DFT results

Ag14GaSn [Amm2], neutral Ag vacancy (site 7 of 7), 32-atom supercell, referenced to the pure elements
functional: vdW-DF-cx
remark: doubtful: it includes the strain energy of another functional's geometry
E_form: 1.04 eV

ZrTe, neutral Te vacancy in a sheet, 36-atom cell
functional: r²SCAN
calculated ε(lowest unoccupied) − ε(highest occupied): 0.000 eV

RhTeBr [P21/m]
functional: r2SCAN+D3(BJ)
remark: doubtful
m_h* (harmonic average over directions): 0.762 m0

Pt2Ni8Ga [C2/m]
functional: r²SCAN
formation energy from the elements: -0.14 eV/atom

Ga8Te3Se3S2 [Cm], Cd dopant on a Ga site (site 4 of 8), 1-in-16 replacement
functional: r2SCAN+SOC
remark: doubtful: it includes the strain energy of another functional's geometry
substitutional energy: 0.71 eV

Pt4Ni5(100) slab [I4/mmm], 11.7 Å thick
functional: HSEsol
remark: doubtful: the cells may be in different spin or electronic states, so their differences needn't come from the stated change
electronic density of states near the Fermi level (within about 0.2 eV): 0.289 states/eV per atom
near-E_F spin polarization: -9.89 %
largest atomic spin magnetic moment: 1.288 Bohr magnetons

In4Si [P-1]
functional: r²SCAN
formation energy from the elements: 0.17 eV/atom

AgCuNiSn [Ama2], (010) surface, 13.4 Å film
functional: vdW-DF-cx
calculated energy band gap: 0.00 eV

Zr2WTi2C5 [R3m], neutral C vacancy (next to 3 Ti and 3 Zr), 40-atom supercell, referenced to the pure elements
functional: HSE06
remark: doubtful: it includes the strain energy of another functional's geometry
E_form: 1.32 eV

Cs2GeCl5Br [I4mm], (100) surface, 3.7 Å film
functional: r²SCAN
CBM depth below vacuum: 4.07 eV

LiFeCl4 [I-4]
functional: r²SCAN
formation energy from the elements: -1.41 eV/atom

beta-NaGaO2(010) slab, 7.2 Å thick
functional: HSE03
CBM depth below vacuum: 2.86 eV

WMoS3Se [Cm]
functional: r2SCAN+D3(BJ)
cell volume per atom: 18.6 Å³/atom

Ti3NSe [Cmcm], Te dopant on a Se site, 1-in-6 replacement
functional: r²SCAN
electronic density of states near the Fermi level (within about 0.4 eV): 0.613 states/eV per atom

RhPtNiAl3(110) slab [P4mm], 8.3 Å thick
functional: r²SCAN
⟨d_NN⟩: 2.494 angstrom
slab thickness between the outermost nuclei: 6.494 angstrom
closest atom–atom distance: 2.367 angstrom

Ga3Al2N2P3(100) slab [I-4m2], 5.4 Å thick
functional: HSE12s
remark: doubtful: the cells may differ in a second way, such as a distortion that only some of them made, so their differences needn't come from the stated change
calculated direct band gap: 0.663 eV

TiMoSi4 [C2/m]
functional: HSE03
calculated energy band gap: 0.00 eV

GaAlS2Se [Cmc21]
functional: r2SCAN+D3(BJ)
formation energy from the elements: -0.92 eV/atom

AuAg4, (10-11)-cut slab, film thickness ~10 Å, {733}-oriented with respect to the parent cubic axes
functional: HSE06
calculated energy band gap: 0.00 eV

TaIrAl2 [P4/mmm], Zn dopant on an Al site, 1-in-16 replacement
functional: LDA
electronic density of states near the Fermi level (within about 0.4 eV): 0.261 states/eV per atom

NaDySe2 [R-3m]
functional: PBEsol+SOC
electronic density of states near the Fermi level (within about 0.2 eV): 1.433 states/eV per atom
largest atomic spin magnetic moment: 4.651 Bohr magnetons
largest absolute orbital contribution to an atom's magnetic moment: 2.599 Bohr magnetons

TaAuAl [P4/nmm], (100) surface, 8.5 Å film
functional: r²SCAN
⟨d_NN⟩: 2.623 angstrom
slab thickness between the outermost nuclei: 6.710 angstrom
closest atom–atom distance: 2.579 angstrom

ScGeSe [P4/nmm], neutral Ge vacancy, 24-atom cell
functional: HSE06
remark: doubtful
electronic density of states near the Fermi level (within about 0.4 eV): 0.280 states/eV per atom

MnPt2Zn8(010) slab [Immm], 3.5 Å thick
functional: HSE06
remark: not the ground state
net magnetic moment μ: 0.42 Bohr magnetons per atom